We ran SCAN on CdHgZnSe3 (Imm2) (remark: doubtful: it includes the strain energy of another functional's geometry) and found that its enthalpy of formation is -0.54 eV atom⁻¹.
When CaY2Ag2Au (I4mm, no. 107) is calculated with r²SCAN, the enthalpy of formation is -0.53 eV atom⁻¹.
We ran HSE on Cs3Ag2Br (P4/mmm, no. 123) (lattice fixed to that of Cs3Ag2I) and found that its computed energy band gap is 0.48 eV.
When C14 Be2W (P63/mmc) is calculated with optPBE-vdW, the mean atomic volume is 10.6 Å^3/atom.
When ordered Zn0.5Cd0.5Te (Pmc21, no. 26) is calculated with GGA-PBEsol, the enthalpy of formation is -0.38 eV atom⁻¹.
When Pb3ZnSeTe3 (Cm, no. 8) is calculated with GGA-PBEsol, the arithmetic mean of the Voigt and Reuss shear moduli is 13.56 GPa, the Young's modulus (Voigt–Reuss–Hill average) is 35.23 GPa, the isotropic Poisson ratio (VRH) is 0.299, the longitudinal wave speed cL in a polycrystal is 2.490 km/s and the isotropic aggregate VS is 1.334 km/s.
We ran r2SCAN+D3(BJ)-ATM on CaCu2SiSe4 (I-42m) and found that its enthalpy of formation is -0.79 eV atom⁻¹.
We ran PBEsol+DMFT on CrTiSi3C5 (P3m1, no. 156) (under biaxial strain of +0.5% in the (0001) plane) and found that its maximum dynamically screened moment of a d shell in the paramagnetic state is 1.826 Bohr magnetons and its largest instantaneous d-shell magnetic moment is 2.437 Bohr magnetons.